Within r2SCAN+rVV10, C16H14Cl2N2 (P-1) is found to have a volume of 9.8 Å³ per atom.

Cs2HgWCl6 (R-3m) was studied in r2SCAN+U+rVV10, where its calculated band gap equals 1.59 eV.

Within r2SCAN, La2Pd3GaAl4 (P-4m2) is found to have a PDOS(E_F) of lanthanum 5d orbitals per eV per atom of La of 0.99, a PDOS(E_F) of lanthanum 4f orbitals per eV per atom of La of 0.080, a PDOS(E_F) of palladium 4d orbitals per eV per atom of Pd of 0.21, a PDOS(E_F) of gallium 4s orbitals per eV per atom of Ga of 0.033, a PDOS(E_F) of gallium 4p orbitals per eV per atom of Ga of 0.21 and a PDOS(E_F) of aluminum 3p orbitals per eV per atom of Al of 0.63.

Within r2SCAN, MgSc2S3 (Pnma) is found to have a Mg–S nearest-neighbor distance of 2.55 Å and a Sc–S nearest-neighbor distance of 2.58 Å.